Computed values

Calculations on K2ClI [C2/m] with LDA yield a unit-cell parameter a of 15.02 Å, a cell length b of 4.540 Å, a cell parameter along the c axis of 7.923 Å, a density of 3.005 g/cm^3, an average nearest-neighbor distance of 3.143 Å and a ∠(a, c) of the conventional cell of 100.3 degrees.
Calculations on FeZnSb2 [P-3m1] with PBE (remark: doubtful: it includes the strain energy of another functional's geometry) yield a formation enthalpy of 0.0 eV per atom.
Calculations on a 2D slab of GeSb2Te4 with MACE-MPA-0 (machine-learned potential) (remark: doubtful: it includes the strain energy of another functional's geometry) yield a formation enthalpy of -0.1 eV per atom.
With PBE+D3(BJ), we obtain for a sheet of PtSe2 (two layers, parallel, Se over Pt) a unit-cell parameter a of 3.707 Å, an average nearest-neighbor distance of 2.516 Å, a thickness excluding van der Waals radii of 8.221 Å and a vertical separation of the two layer centers of 5.571 Å.
Calculations on EuGe2 [No. 191] with MACE-MPA-0 (machine-learned potential) yield a formation enthalpy of -0.5 eV per atom.
Calculations on Al3P2As [No. 8] with PBEsol+D3 yield a formation enthalpy of -0.5 eV per atom.
Calculations on a 2D slab of GeSb2Se4 (two layers, turned 180°, Se over a deeper Se) with rev-vdW-DF2 (remark: doubtful) yield a workfunction of 4.7 eV.
With r2SCAN+SOC, we obtain for SnPbGe2P2As2 [No. 8] (2 + 2 superlattice) (remark: doubtful: it includes the strain energy of another functional's geometry) a formation enthalpy of 0.1 eV per atom.
Calculations on ordered MgS0.5Te0.5 [No. 160] with PBEsol (remark: doubtful) yield a hole effective mass (harmonic mean over directions) of 0.423 m0.
Calculations on a 2D slab of MoSeTe (two layers, parallel, Se over Te) with HSE06 (remark: doubtful) yield an ionisation energy of 4.5 eV.
With PBEsol, we obtain for ZrHfTiPdSi4 [No. 6] (1 + 1 superlattice) an atomic volume of 16 Å³ per atom.
With PET-OMat-S (machine-learned potential), we obtain for ZrWSn2Se8 [No. 12] an atomic volume of 27 Å³ per atom.